Simulation summary

When Sn4Fe4Y3 in Immm is calculated with DFT (PBE), the magnetic moment is 0.85 μB per atom. We ran HSEsol on CrCsP2Se7 in C2 (at 1.5 GPa) and found that its magnetic moment is 0.27 μB per atom. We ran PBE+U on Ir2CoPtO6 in P2/m and found that its magnetic moment is 0.00 μB per atom. When RbVMnO6 in Imma (+2.25% biaxial strain in the (100) plane) is calculated with DFT (r2SCAN), the magnetic moment is 0.11 μB per atom. When Sn2InCuO6 in Amm2 is calculated with DFT (PBEsol), the magnetic moment is 0.02 μB per atom. When a sheet of VPt2Te6 is calculated with vdW-DF-cx, the magnetic moment is 0.18 μB per atom. We ran DFT (r2SCAN) on VFe2CoO6 in P-1 and found that its magnetic moment is 0.00 μB per atom. When CrNbO4 in I-4m2 (-0.5% biaxial strain in the (110) plane) is calculated with DFT (PBEsol), the magnetic moment is 0.49 μB per atom. When Au2MnBa in P4/mmm is calculated with DFT-LDA, the magnetic moment is 1.04 μB per atom. We ran rSCAN on Sr2RuNbO6 in I4/m (-0.5% biaxial strain in the (001) plane) and found that its magnetic moment is 0.10 μB per atom. When CrInO3 in R3c (+1% biaxial strain in the (11-20) plane) is calculated with DFT-LDA, the magnetic moment is 0.60 μB per atom. When Al8GdCa3 in R3m is calculated with PBE+U, the magnetic moment is 0.00 μB per atom. When Mo3IrO8 in R-3 (-2.4% biaxial strain in the (0001) plane, other dimensions held) is calculated with DFT (PBE), the magnetic moment is 0.36 μB per atom. When PbGeMo2Te6 in R3 (+3% biaxial strain in the (0001) plane, other dimensions held) is calculated with rev-vdW-DF2, the magnetic moment is 0.41 μB per atom. When MnNbBaSb2 in I-4m2 is calculated with DFT (PBE), the magnetic moment is 0.45 μB per atom. When CaCu5-type lanthanum pentanickel is calculated with DFT (PBE), the magnetic moment is 0.16 μB per atom.